crystal, case, method, remark, result
non-crystalline HfOF2, "reaction Hf* + F* + HNMe2(g) → Hf(NMe2)* + HF(g) at a top Hf atom (originally bonded to 6 F), simulation cell with a 1.39 nm² cross-section parallel to the surface", RPBE//r²SCAN+rVV10, not checked against measurements; one site of one small amorphous model, reaction energy ΔE for taking up the ligand 1.76 eV
freestanding HfO2 thin film with (111) orientation and 5 cation layers derived from the R3 bulk structure, "indexed to 5.1 Å × 5.1 Å × 5.1 Å, 1 HF on each surface per 44 Å² of cell area, surfaces labelled according to the as-cut polarization", PBEsol on r²SCAN+rVV10 geometries, "not checked against measurements; the film left that phase as it relaxed, and what it became depends on the search", "surface excess energy per unit area relative to the parent crystal and gaseous HF at 0 K, averaged over both sides 0.186 J/m^2; excess energy over the bulk monoclinic (P21/c) polymorph and free HF molecules at 0 K 243.7 meV per cation"